DFT results

Crystal; Symmetry; Case; Functional; Remark; Result
zinc telluride (ZnTe); I-4m2, no. 119; neutral vacant tellurium site, under +1.5% of biaxial strain in the (001) plane, 32-atom cell, Zn-rich; PBE+D3; doubtful: it includes the strain energy of another functional's geometry; formation energy E_f 2.24 eV
O4RuW; Cmmm, no. 65; (100) facet, 13.5 Å film; GGA-PBE; -; DOS within ~0.2 eV of E_F 0.553 states/eV per atom
Al4N6ScY; Cm, no. 8; -; GGA-PBEsol; -; "cell parameter a 5.708 angstrom; b-axis lattice constant 9.966 angstrom; c lattice constant 5.044 angstrom"
AuCuIn4; I422, no. 97; (100) facet, 13.6 Å film; vdW-DF-cx; doubtful: it includes the strain energy of another functional's geometry; γ_surf 0.88 J/m²